Calculated properties

DFT (r2SCAN) predicts that B1 cadmium monoxide has a magnetic moment per atom of 0.0 μ_B/atom. hybrid DFT (HSE06) predicts that NaLi2NbO4 (P3121) has a computed electronic band gap of 6.2 eV. DFT (r2SCAN) gives SrRhC2 (Amm2) a B_0 of 112 GPa. r2SCAN+rVV10 gives Hf4C3Br2 (R-3m) a computed electronic band gap of 0.0 eV. PET-MAD, harmonic (on a structure that the potential relaxed and DFT didn't) gives Ta5Ni2Ge3 (P21/m) a wavenumber of the lowest-lying q = 0 optical phonon computed with an ML potential (negative for an unstable mode) of 63 cm-1, a MLIP highest zone-center phonon frequency without the non-analytical correction of 301 cm-1, a lowest phonon frequency at cell-doubling wavevectors from a machine-learning potential (negative if imaginary) of 33 cm-1, a largest imaginary phonon frequency from a machine-learning potential (given as negative, 0 if none) of 0 cm-1, a highest phonon frequency from a machine-learned interatomic potential of 307 cm-1 and a ⟨ω_ph⟩ (ML potential) of 167 cm-1. hybrid DFT (HSE06) gives K2BeF4 (I-4) a computed lowest direct bandgap of 8.29 eV, a mass per unit volume of 2.07 g/cm³ and a decomposition energy (negative if stable) of 107 meV atom⁻¹. r2SCAN+U predicts that BaSrCo2O4 (I-4) has an atomic volume of 15 Å3/atom. hybrid DFT (HSE06) gives Rb2Pb2S3 (C2/c) a computed lowest direct bandgap of 2.66 eV. HSEsol predicts that CsAuTe (Pmma) has a formation enthalpy of -0.8 eV atom⁻¹. DFT (r2SCAN) gives Ca2Ir2Zn2B (I4/mmm) a formation enthalpy of -0.5 eV atom⁻¹. DFT (r2SCAN) gives LiLa(CN2)2 (C2/c) a mass per unit volume of 3.77 g/cm³, a decomposition energy (negative if stable) of 26 meV atom⁻¹ and an atomisation energy per atom of 5.84 eV atom⁻¹. DFT (PBE) predicts that KNbS2 (P63/mmc) has a magnetic moment per atom of 0.0 μ_B/atom. r2SCAN+U gives diiron nickel tetraoxide (Cmc21) a formation enthalpy of -1.5 eV atom⁻¹. As measured, NiFe2O4 (Fd-3m) has a formation enthalpy of -1081.1 kJ/mol. DFT (r2SCAN) gives Sc3Ni2Al3Ge (P-6) an atomic volume of 16 Å3/atom. DFT (PBE) predicts that lutetium oxide bromide (P4/nmm) has a mass per unit volume of 6.62 g/cm³, a decomposition energy (negative if stable) of 13 meV atom⁻¹ and an atomisation energy per atom of 5.71 eV atom⁻¹. r2SCAN+U predicts that Cd2CoO4 (Fd-3m) has a mass per unit volume of 6.52 g/cm³ and a decomposition energy (negative if stable) of 149 meV atom⁻¹. r2SCAN+rVV10 gives germanium(II) iodide (P63mc) a mass per unit volume of 5.08 g/cm³, a decomposition energy (negative if stable) of -42 meV atom⁻¹ and an atomisation energy per atom of 2.63 eV atom⁻¹. Experimentally, GeI2 (P-3m1) has a cohesive energy of 2.31 eV per atom (heats of formation). r2SCAN+rVV10 gives ordered K2.5Na0.5P (Pmmn) a formation enthalpy of -0.4 eV atom⁻¹. DFT (r2SCAN) gives Li7Pt2As3 (P3m1) a computed electronic band gap of 0.0 eV. DFT (r2SCAN) gives GdMgTl2 (P4/mmm) a computed electronic band gap of 0.0 eV. DFT (r2SCAN) gives AcGa4 (I4/mmm) a mass per unit volume of 7.80 g/cm³, an atomisation energy per atom of 3.53 eV atom⁻¹ and a D(E_F) of 0.25 per eV per atom. DFT (r2SCAN) gives LaHg2 (P6/mmm) a shear modulus of 25 GPa and a Young's modulus of 65 GPa. DFT (PBEsol) predicts that K6Po2Te (I4/mmm) has a degree of compensation of positive thermal expansion by NTE modes at room temperature, calculated with PBEsol of 1 %. DFT (r2SCAN) predicts that BiSc4Te3 (P-6m2) (no spin) has an atomic volume of 26 Å3/atom. hybrid DFT (HSE06) predicts that PbCl2-type barium difluoride has a computed electronic band gap of 9.1 eV. Experimentally, BaF2 (cubic fluorite, Fm-3m) has a band gap of 11.0 eV. r2SCAN+D4 gives tetragonal BiOCl (P4/nmm) a mass per unit volume of 7.70 g/cm³. As measured, BiOCl (P4/nmm) has a density of 7.7 g/cm³ (bismoclite, calculated from X-ray cell). hybrid DFT (HSE06) predicts that PbSO4 (I-42m) has a computed electronic band gap of 5.7 eV. DFT (r2SCAN) predicts that LiMn6Bi6 (P-62m) has a magnetic moment per atom of 1.9 μ_B/atom. DFT (r2SCAN) gives ReCoSi (Imma) a B_0 of 326 GPa. r2SCAN+rVV10 gives FeOCl·H2O (P21) a largest site-resolved magnetic moment of 3.49 μ_B, a magnetisation μ_0M of 0.00 T and an energetic preference for ferromagnetism over the lowest-lying alternative ordering of -333.7 meV per magnetic atom. DD-RSH-CAM with spin-orbit coupling gives SnP2Se6 (C2) a computed electronic band gap of 1.5 eV. DFT (r2SCAN) predicts that ScMnCo (Imma) has an atomic volume of 15 Å3/atom.